Computed values

When pyrochlore calcium pyrotantalate (uniaxial strain ∥ [110]: -0.5%) is calculated with MVS, the average electron effective mass is 0.72 m_0.

We ran SCAN on Ga2Al4AsSb5 in No. 25 and found that its calculated Eg (direct) is 0.831 eV.

We ran DFT-r2SCAN on Hg4Se3Te in R3m (-1% biaxial strain in the (0001) plane) and found that its lattice strain Δd/d0 of the (0001) planes is 0.887 %.

We ran optB86b-vdW on BaPbTa2O6 in No. 123 and found that its calculated E_gap is 0.00 eV.

When AgCuBi in No. 139 is calculated with PBEsol+D3(BJ), the DOS near EF (about ±0.2 eV) is 0.392 states/eV per atom.

When SrLaBiZrO6 in R3 is calculated with SevenNet-0 (machine-learned potential), the ΔEf is -2.78 eV/atom.

When RuPt4NiSi4 in No. 38 (in the RuPt4NiGe4 lattice) is calculated with DFT (LDA), the DOS near EF (about ±0.2 eV) is 0.510 states/eV per atom.

When MgCd2Sn2S5 in No. 166 is calculated with SevenNet-l3i5 (machine-learned potential), the incompressibility is 66 GPa.